{"formula": "Ni (nickel)", "sg": "Im-3m, #229", "xc": "DFT-LDA", "remark": "doubtful: the cell is unstable against strain in DFT", "second-order elastic constant C11 [GPa]": 205.9, "second-order elastic constant C12 [GPa]": 252.7, "second-order elastic constant C44 [GPa]": 176.8}